Computed values

Crystal & Space group & Functional & a [Å] & Lattice constant c [Å] & Density [g/cm^3] & ⟨d$_{NN}$⟩ [Å] & min. internuclear distance [Å] \\
\hline
Cl$_{6}$InLi$_{2}$Rb & R$\bar{3}$ & DFT-HSE06 & 6.457 & 23.55 & 2.501 & 2.607 & 2.527 \\